Calculated properties

Task: estimate the r2SCAN + SOC result for electrons in stannite Cu2ZnSiS4 (I-42m).
Answer: Seebeck coefficient S at T = 600 K and doping concentration 1e+18 cm⁻³ -413 uV/K, Seebeck coefficient S at T = 600 K and doping concentration 1e+19 cm⁻³ -224 uV/K and Seebeck coefficient S at T = 600 K and doping concentration 1e+20 cm⁻³ -103 uV/K

Q: What does r²SCAN give for BaGe3O9Ti (P-6c2) (remark: signs depend on the cell's orientation)?
A: The nonlinear optical coefficient d22 is 0.15 pm/V.

Task: estimate the r²SCAN result for B6CdO18SnSr6 (R-3).
Answer: mean Sr on-site force constant 115 N/m, mean Cd on-site force constant 128 N/m, mean Sn on-site force constant 471 N/m, mean B on-site force constant 612 N/m and mean O on-site force constant 303 N/m

Q: What does PBEsol on HSE06 bands + SOC give for electrons in 2H-WTe2 (P63/mmc) (remark: Along at least one direction, the mobility isn't converged)?
A: The a-axis conductivity mass at 300 K is 0.43 m₀ and the conductivity effective mass m*_σ along c (T = 300 K) is 0.55 m₀.